| formula | symmetry | method | remark | mixing energy relative to IrB2 and PtB2 in the Pmmn structure [meV per atom] |
|---|---|---|---|---|
| IrPt3B8 | Fmm2 | RPA@r2SCAN | doubtful: the cell and its end members may not have kept one structure | 8.832 |